r2SCAN meta-GGA gives a neutral titanium-on-manganese antisite defect (Ti_Mn) in SnMn4Ti (F-43m) (24-atom cell) (remark: doubtful) a near-Fermi-level density of states (DOS, window half-width ≈ 0.4 eV) of 0.942 states/eV per atom, a spin polarization near the Fermi level of 27.13 %, a total magnetization of the cell of 14.2 μ_B and a maximum local spin moment of 1.740 μ_B.
r2SCAN meta-GGA predicts that a neutral tungsten vacancy (V_W) (site 1 of 2) in TiW2Si2C5 (P3m1) (40-atom cell) has a near-Fermi-level density of states (DOS, window half-width ≈ 0.4 eV) of 0.336 states/eV per atom.
r²SCAN+rVV10 gives indium-site gallium (Ga_In) in InAgZr2 (I4/mmm) (1 in 8) a near-Fermi-level density of states (DOS, window half-width ≈ 0.4 eV) of 0.893 states/eV per atom.
DFT (PBEsol) predicts that a neutral silver-on-aluminum antisite defect (Ag_Al) in AlCuAgSc (F-43m) (32-atom cell) has a near-Fermi-level density of states (DOS, window half-width ≈ 0.4 eV) of 0.439 states/eV per atom.
HSE06 hybrid DFT predicts that CuCo3Mo4Nb4Ti4 (P-43m) has a near-Fermi-level density of states (DOS, window half-width ≈ 0.4 eV) of 0.516 states/eV per atom.
optPBE-vdW gives a neutral Cu-on-Pd antisite in Pd2CuIn4 (R-3m) (28-atom cell) a near-Fermi-level density of states (DOS, window half-width ≈ 0.4 eV) of 0.423 states/eV per atom.
HSE06 hybrid DFT predicts that α-Co2Si has a near-Fermi-level density of states (DOS, window half-width ≈ 0.4 eV) of 0.190 states/eV per atom, a spin polarization near the Fermi level of 15.00 % and a maximum local spin moment of 1.633 μ_B.
DFT (PBEsol) gives BaSr3Au6 (Amm2) a near-Fermi-level density of states (DOS, window half-width ≈ 0.4 eV) of 0.440 states/eV per atom and an enthalpy of mixing ΔH_mix from the Cmcm end members Ba2Au3 and Sr2Au3 of 15.29 meV atom⁻¹.
DFT-LDA gives zinc-site gallium (Ga_Zn) (6-fold site) in SnZn8Au6 (R-3) (1 in 16) (remark: doubtful) a near-Fermi-level density of states (DOS, window half-width ≈ 0.4 eV) of 0.244 states/eV per atom.
DFT (PBEsol) gives indium-site cadmium (Cd_In) in antiperovskite InSc3N (Pm-3m) (1 in 7) a near-Fermi-level density of states (DOS, window half-width ≈ 0.4 eV) of 0.435 states/eV per atom.
revTPSS predicts that Pt2Si3 (P6_3/mmc) has a near-Fermi-level density of states (DOS, window half-width ≈ 0.4 eV) of 0.277 states/eV per atom.
DFT-LDA gives a neutral palladium-on-lithium antisite defect (Pd_Li) in Pd2Li (Fd-3m) (24-atom cell) a near-Fermi-level density of states (DOS, window half-width ≈ 0.4 eV) of 0.637 states/eV per atom.
HISS predicts that Zr2Hf2CN (Cmmm) has a near-Fermi-level density of states (DOS, window half-width ≈ 0.4 eV) of 0.353 states/eV per atom.
r2SCAN meta-GGA gives MoTa3Hf4Ge4 (Pm) a near-Fermi-level density of states (DOS, window half-width ≈ 0.4 eV) of 0.353 states/eV per atom and an enthalpy of mixing ΔH_mix from the Pnma end members HfMoGe and HfTaGe of -23.72 meV atom⁻¹.
r2SCAN meta-GGA predicts that tungsten-site tantalum (Ta_W) in GaRh9W2 (P4/mmm) (1 in 8) has a near-Fermi-level density of states (DOS, window half-width ≈ 0.4 eV) of 0.652 states/eV per atom.
DFT (PBEsol) predicts that platinum-site palladium (Pd_Pt) in half-Heusler BiPtYb (1 in 16) has a near-Fermi-level density of states (DOS, window half-width ≈ 0.4 eV) of 5.618 states/eV per atom.
r²SCAN+D3(BJ) predicts that Bi substituting for Te (site 1 of 4) in Zr2TaNbTe8 (P-3m1) (1 in 24) has a near-Fermi-level density of states (DOS, window half-width ≈ 0.4 eV) of 0.474 states/eV per atom.
WC gives Sn2AuCuSr (P1) a near-Fermi-level density of states (DOS, window half-width ≈ 0.4 eV) of 0.388 states/eV per atom.
HSE06 hybrid DFT gives white tin (Sn) (remark: doubtful: the k-mesh, or the interpolation on it, may be too coarse) a near-Fermi-level density of states (DOS, window half-width ≈ 0.4 eV) of 0.416 states/eV per atom.
r²SCAN+D3(BJ) predicts that La6SbAs2Br6 (P-31m) has a near-Fermi-level density of states (DOS, window half-width ≈ 0.4 eV) of 0.368 states/eV per atom and an enthalpy of mixing ΔH_mix from the P-3m1 end members La2SbBr2 and La2AsBr2 of 7.269 meV atom⁻¹.
BEEF-vdW gives Zr6RuS (P-1) a near-Fermi-level density of states (DOS, window half-width ≈ 0.4 eV) of 0.782 states/eV per atom.
r2SCAN meta-GGA gives GaAu2Y3 (P4/mmm) a near-Fermi-level density of states (DOS, window half-width ≈ 0.4 eV) of 0.549 states/eV per atom, a Voigt–Reuss–Hill shear modulus of 36.37 GPa, a Young's modulus (Voigt–Reuss–Hill average) of 95.37 GPa, a single-crystal elastic constant C11 of 125.1 GPa, a single-crystal elastic constant C12 of 61.23 GPa and a single-crystal elastic constant C13 of 64.96 GPa.
TPSS predicts that Pb2Ag5O6 (P-31m) has a near-Fermi-level density of states (DOS, window half-width ≈ 0.4 eV) of 0.108 states/eV per atom.
BEEF-vdW gives tin-site indium (In_Sn) (site 1 of 2) in Sn3Ta2Se10 (P-1) (1 in 6) a near-Fermi-level density of states (DOS, window half-width ≈ 0.4 eV) of 0.299 states/eV per atom.